Simulation summary

formula & symmetry & system & functional & remark & principal ²⁹Si hyperfine value (smallest in size) [MHz] & principal ²⁹Si hyperfine value (middle in size) [MHz] & principal ²⁹Si hyperfine value (largest in size) [MHz] \\
\hline
4H-SiC & P63mc & Ga on Si's site next to Mg on Si's site, 4H polytype, charge 0, spin 3/2, on the hexagonal site of Si and the quasi-cubic site of Si, about Cs symmetry, nucleus: Si with 4 C at 1.86 to 1.88 Å, 3.89 Å from the atom with the most spin, mean of 2 alike & HSE & the isotropic part lacks core polarization & 8.38 & 9.43 & 9.54 \\
beta-silicon nitride & - & Ir interstitial, charge 0, spin 1/2, about C1 symmetry, nucleus: Si with 4 N at 1.72 to 1.77 Å, 2.69 Å from the atom with the most spin & HSE & the isotropic part lacks core polarization & 1.56 & 2.28 & 2.74 \\
diamond cubic silicon & Fd-3m & defect pair of an Au substitutional and a Ga substitutional, charge +1, spin 1/2, about Cs symmetry, nucleus: Si with 4 Si at 2.36 Å, 3.78 Å from the atom with the most spin & HSE & the isotropic part lacks core polarization & -6.29 & -6.48 & -15.8 \\